Simulation summary

Formula  Symmetry  System  Method  Remark  Result
MnGeF6  P-1  -  r2SCAN meta-GGA  -  bulk modulus B0 24 GPa
Ca3Cu2Mg2P4  P-3m1  -  DFT (PBEsol)  -  C33 101.3 GPa; C44 47.99 GPa; median photon energy hν for optical transitions 3.323 eV; Voigt-Reuss-Hill Poisson ratio ν_VRH 0.213; polycrystalline longitudinal sound velocity 6.445 km s⁻¹; vt (polycrystal) 3.890 km s⁻¹
NbMoCu2Al4  C2  -  r2SCAN+SOC  doubtful: it includes the strain energy of another functional's geometry  formation energy per atom -0.2 eV atom⁻¹
TaPd2Au  I4/mmm  on the lattice of TaPd2Cu  HISS  -  bulk modulus B0 336 GPa